Computed values

Formula & Symmetry & Case & Functional & Result \\
\hline
EuH2 (europium dihydride) & No. 194 & 151Eu Mössbauer spectrum & r2SCAN & δ(Eu) relative to EuF3 -9.8 mm/s; europium nuclear quadrupole coupling e²Qq 22.07 mm/s; Vzz(Eu) 17.6 ×10²¹ V/m²; asymmetry parameter η of the Eu EFG tensor 0.00 \\
Bi2Pd2Eu & No. 129 & 151Eu Mössbauer spectrum & r²SCAN+rVV10 & δ(Eu) relative to EuF3 -11.9 mm/s; europium nuclear quadrupole coupling e²Qq 1.97 mm/s; Vzz(Eu) 1.57 ×10²¹ V/m²; asymmetry parameter η of the Eu EFG tensor 0.10 \\
EuCeP2 & No. 166 & 151Eu Mössbauer spectrum & r²SCAN+rVV10 & δ(Eu) relative to EuF3 -6.6 mm/s; europium nuclear quadrupole coupling e²Qq -0.82 mm/s; Vzz(Eu) -0.65 ×10²¹ V/m²; asymmetry parameter η of the Eu EFG tensor 0.00 \\
EuBa3I8 & No. 139 & 151Eu Mössbauer spectrum & r²SCAN+rVV10 & δ(Eu) relative to EuF3 -15.1 mm/s; europium nuclear quadrupole coupling e²Qq 0.01 mm/s; Vzz(Eu) 0.007 ×10²¹ V/m²; asymmetry parameter η of the Eu EFG tensor 0.00 \\
EuGe2VO7 & No. 5 & 151Eu Mössbauer spectrum & r2SCAN & δ(Eu) relative to EuF3 -4.0 mm/s \\
aragonite-type europous carbonate & - & 151Eu Mössbauer spectrum & r2SCAN & δ(Eu) relative to EuF3 -14.6 mm/s; europium nuclear quadrupole coupling e²Qq 3.31 mm/s; Vzz(Eu) 2.64 ×10²¹ V/m²; asymmetry parameter η of the Eu EFG tensor 0.14 \\
EuNaAsS4 & No. 40 & 151Eu Mössbauer spectrum & r2SCAN & δ(Eu) relative to EuF3 -11.8 mm/s; europium nuclear quadrupole coupling e²Qq -14.54 mm/s; Vzz(Eu) -11.6 ×10²¹ V/m²; asymmetry parameter η of the Eu EFG tensor 0.16 \\
Ag4EuSb2 & No. 166 & 151Eu Mössbauer spectrum & r2SCAN & δ(Eu) relative to EuF3 -11.2 mm/s; europium nuclear quadrupole coupling e²Qq -1.07 mm/s; Vzz(Eu) -0.85 ×10²¹ V/m²; asymmetry parameter η of the Eu EFG tensor 0.00 \\
Sn3EuCs4Se9 & No. 146 & 151Eu Mössbauer spectrum & r²SCAN+rVV10 & δ(Eu) relative to EuF3 -10.7 mm/s; europium nuclear quadrupole coupling e²Qq -2.22 mm/s; Vzz(Eu) -1.77 ×10²¹ V/m²; asymmetry parameter η of the Eu EFG tensor 0.00 \\
BaEuO2H2Cl2 & No. 156 & 151Eu Mössbauer spectrum & r2SCAN & δ(Eu) relative to EuF3 -14.0 mm/s; europium nuclear quadrupole coupling e²Qq 18.39 mm/s; Vzz(Eu) 14.6 ×10²¹ V/m²; asymmetry parameter η of the Eu EFG tensor 0.00 \\
Eu2Rh3Ga9 & Cmcm & 151Eu Mössbauer spectrum & r2SCAN & δ(Eu) relative to EuF3 -7.9 mm/s; europium nuclear quadrupole coupling e²Qq -2.25 mm/s; Vzz(Eu) -1.79 ×10²¹ V/m²; asymmetry parameter η of the Eu EFG tensor 0.39 \\
EuRbFr2Cl6 & No. 166 & 151Eu Mössbauer spectrum & r²SCAN+rVV10 & δ(Eu) relative to EuF3 1.0 mm/s \\